TlTbMgBr6 (P-31c)
functional: r2SCAN+rVV10
nearest-neighbour bond length d(Mg–Br): 2.68 Å
nearest-neighbour bond length d(Tb–Br): 2.80 Å
nearest-neighbour bond length d(Tl–Br): 3.26 Å

CrGe2F6 (No. 15)
functional: r2SCAN+U+rVV10
nearest-neighbour bond length d(Ge–F): 1.81 Å
nearest-neighbour bond length d(Cr–F): 1.99 Å

BiSc8S4 (No. 87)
functional: DFT-r2SCAN
nearest-neighbour bond length d(Sc–S): 2.50 Å
nearest-neighbour bond length d(Bi–Sc): 3.16 Å

Cs3Ba(PO4)2 (No. 12)
functional: DFT-r2SCAN
nearest-neighbour bond length d(P–O): 1.54 Å
nearest-neighbour bond length d(Ba–O): 2.63 Å
nearest-neighbour bond length d(Cs–O): 2.94 Å

TiPd5Cu4 (P4/mmm)
functional: DFT-r2SCAN
nearest-neighbour bond length d(Pd–Cu): 2.58 Å
nearest-neighbour bond length d(Ti–Pd): 2.63 Å

TiFeRh6 (P4/mmm)
functional: DFT-r2SCAN
nearest-neighbour Rh–Rh distance: 2.66 Å
nearest-neighbour bond length d(Fe–Rh): 2.67 Å
nearest-neighbour bond length d(Ti–Rh): 2.69 Å

Ac2IrBr (R-3m)
functional: r2SCAN+rVV10
nearest-neighbour bond length d(Ac–Ir): 2.96 Å
nearest-neighbour bond length d(Ac–Br): 3.51 Å

CsIn2AcBr6 (No. 146)
functional: r2SCAN+rVV10
nearest-neighbour bond length d(Ac–Br): 3.03 Å
nearest-neighbour bond length d(In–Br): 3.09 Å
nearest-neighbour bond length d(Cs–Br): 3.47 Å

C13H17N3O4 (No. 2)
functional: r2SCAN+rVV10
nearest-neighbour bond length d(H–N): 1.06 Å
nearest-neighbour bond length d(C–H): 1.08 Å
nearest-neighbour bond length d(C–O): 1.22 Å
nearest-neighbour C–C distance: 1.34 Å
nearest-neighbour bond length d(C–N): 1.38 Å

TiCo3P2 (No. 12)
functional: DFT-r2SCAN
nearest-neighbour bond length d(Co–P): 2.09 Å
nearest-neighbour bond length d(Ti–P): 2.61 Å
nearest-neighbour bond length d(Ti–Co): 2.63 Å

NiCuZn5 (No. 123)
functional: DFT-r2SCAN
nearest-neighbour bond length d(Ni–Zn): 2.43 Å
nearest-neighbour Zn–Zn distance: 2.56 Å
nearest-neighbour bond length d(Cu–Zn): 2.58 Å

Zn2MnSiO6 (P21)
functional: r2SCAN+U
nearest-neighbour bond length d(Si–O): 1.61 Å
nearest-neighbour bond length d(Mn–O): 1.82 Å
nearest-neighbour bond length d(Zn–O): 1.90 Å

Ba2ZrMoO6 (I4/mmm)
functional: r2SCAN+U
nearest-neighbour bond length d(Mo–O): 2.02 Å
nearest-neighbour bond length d(Zr–O): 2.09 Å
nearest-neighbour bond length d(Ba–O): 2.91 Å

Zr2V4Ga3C3 (C2/c)
functional: DFT-r2SCAN
nearest-neighbour bond length d(V–C): 2.00 Å
nearest-neighbour bond length d(Zr–C): 2.31 Å
nearest-neighbour Ga–Ga distance: 2.63 Å

YIn2IO8 (Cmmm)
functional: DFT-r2SCAN
nearest-neighbour bond length d(I–O): 1.88 Å
nearest-neighbour bond length d(In–O): 2.10 Å
nearest-neighbour bond length d(Y–O): 2.13 Å

FeCo10B3 (No. 225)
functional: DFT-r2SCAN
nearest-neighbour bond length d(Co–B): 2.04 Å
nearest-neighbour bond length d(Fe–Co): 2.34 Å